Calculations on ScInTe3 [Cmc21] with DFT-HSE06 yield a calculated smallest direct gap of 1.43 eV, a calculated band gap in the presence of spin-orbit coupling of 1.02 eV, a ρ_calc of 5.12 g cm⁻³ and an E_compound − E_competing phases of 12 meV/atom.